compound  space group  theory  mean distance from the Ta site to its 7 nearest neighbours [Å]
Si₂TaZr  P2₁/m  PBEsol  2.680
Hf₂Si₄TaTi  Pm  PBEsol  2.687
LuTaO₄ (lutetium orthotantalate)  P2₁  PBE  2.080
HfTa3Si4  Pm  PBEsol  2.650